First-principles data

## baddeleyite-type hafnium oxide, tungsten-vacancy pair (WHf–VHf), net spin 2 μB at charge +2 and 1 μB at charge +1
DD-r2SCAN results
remark: the same atoms are lower as another defect; the pair isn't bound at some charges; the host also self-traps holes; such values missed their lab check
optical ionization energy (vertical) for hole detrapping from charge +2: 3.09 eV

## Si(100)-2×1 saturated with one OH and one H per dimer (OH groups aligned on one side of the row), band of the bend of SiH bonded to three Si (2 modes per cell) at the reacting site before the step O-H* + O-HfCl3* → (O)2HfCl2* + HCl (earlier: HfCl4 binds at O-H and loses Cl as HCl), 1.2 nm² cell
rev-vdW-DF2 results
mean harmonic wavenumber weighted by IR intensity: 584 cm^-1

## one Co adatom on 0.25 ML S/Pt(111)
transition-state theory on r2SCAN+rVV10 results
remark: not checked against measurements; the added element's arrangement is assumed
single-path hopping rate in the most favourable direction at 25 °C: 1.9e+06 s⁻¹
single-path hopping rate in the most favourable direction at 100 °C: 3.5e+07 s⁻¹
single-path hopping rate in the most favourable direction at 250 °C: 9.4e+08 s⁻¹
single-path hopping rate in the most favourable direction at 400 °C: 5.9e+09 s⁻¹

## alpha-alumina (R-3c, #167), zinc-copper pair (Zn_Al–Cu_i), in its lowest form at each charge
HSE results
remark: not checked against measurements
ε(+/0) − Ev: 3.21 eV
pressure derivative of the (+1/0) level position above the valence-band maximum: 5 meV/GPa
d[EC − ε(+1/0)]/dP: 46 meV/GPa

## loss of one O atom from adsorbed MoOCl3 to the Mo(110) surface, leaving MoCl3* and O*, at a CH3 precoverage of 7.1 per nm², 1.12 nm² cell
rev-vdW-DF2 results
remark: this method missed its lab check on clean surfaces' barriers; the saddle has no imaginary mode on a rigid slab; the layer rearranges into a higher form than its reference, and a lower one may exist; further bonds break past the saddle
energy of the activated complex relative to the reactant in the gas phase: -2.23 eV
ΔETS relative to the clean surface (gas-phase reference for both): 2.57 eV

## rutile TiO2 (P42/mnm), Al on Ti's site next to F on O's site, charge 0, atom: Ti with 5 O at 1.83 to 1.95 Å and 1 F at 2.18 Å, 2.2 Å from the defect
r2SCAN ΔSCF results
remark: such values missed their lab check, which had only other elements
Ti 2p core-level shift (CLS) referenced to the ideal bulk crystal: -0.07 eV
Ti 2p initial-state CLS vs. defect-free bulk: -0.15 eV
screening contribution to the Ti 2p binding-energy shift with respect to the pristine crystal: 0.08 eV

## a-In-Ga-O (cation ratio In:Ga = 1:5), O atom (bonded to 2 In and 1 Ga; 2.80 Å from the defect) at an O vacancy holding one H (charge -1; as H on metal; the missing O was bonded to 1 In and 2 Ga; nearest metals Ga at 1.3 Å, Ga at 1.8 Å, In at 2.4 Å, Ga at 3.1 Å and Ga at 3.6 Å)
r²SCAN results
remark: not checked against measurements; a learned potential made the glass; the structure isn't a minimum in HSE06; it may ionize in a larger cell; metals trap two of the electrons, and in HSE06 such forms are almost never as stable as charge +1; without the cell's charged background, about 0.2 eV higher per unit of positive charge; with the core hole its sign may differ
initial-state ΔBE(O 1s) vs. the O mean in the defect-free film: -0.59 eV
change in the atom's initial-state O 1s binding energy on introducing the defect: -0.15 eV

## wurtzite-structure CdSe (P6₃mc) with an Al concentration of 1.1×10²¹ cm⁻³, i.e. 6.25% of the Cd replaced, periodic array of neutral dopants, at the undoped r2SCAN+rVV10 lattice, no spin-orbit coupling
TASK on r2SCAN geometries results
remark: not checked against measurements
doping-induced shift of the lowest sublevel of the split valence band edge: -0.554 eV
spectral weight of the lowest VBM-derived level: 8 %
doping-induced shift of the second-lowest sublevel of the split valence band edge: -0.064 eV
spectral weight carried by the second-lowest component of the split valence band maximum: 82 %

## clean AlN(10-10), reaction C3H8(g) → CH(CH3)2* + H* (dissociative adsorption; CH(CH3)2 goes to the Al atom and H to the N atom) at two bonded surface atoms (bare Al and bare N), 1.23 nm² cell
ωB97M-V//r2SCAN+rVV10 results
remark: r2SCAN+rVV10 missed its lab check on barriers
energy barrier measured from the adsorbed state: 1.02 eV
saddle-point energy relative to the separated reactants: 0.38 eV
Ea,rev: 2.05 eV
overall kinetic barrier (largest cumulative energy climb between any state and a later one): 1.02 eV

## Hf_i in a-SiN:H ([H] = 20 at.%), charge +3, mean over cells' lowest sites
r²SCAN results
remark: this method missed its lab check; the glass is a bond-switching model; the guest binds to a flaw of the glass in some cells
shortest interatomic distance from Hf: 2.08 angstrom

## additional S atom in a-Ta2N, in one cell, at the most stable site, with nearby atoms Ta 2.57, Ta 2.57, Ta 2.58, Ta 2.62, Ta 2.66, Ta 2.66 Å away, without zero-point energy
r²SCAN results
remark: not checked against measurements; a most stable site has a host atom moved to another place, and a lower one may have been missed; a learned potential made the glass
E_sol (most stable site, per atom, vs. triplet S2 gas): -2.70 eV

## interstitial Rh in amorphous ZrSiO4, Fermi level at mid-gap
r²SCAN results
remark: not checked against measurements; a learned potential made the glass
most stable charge state: 1 e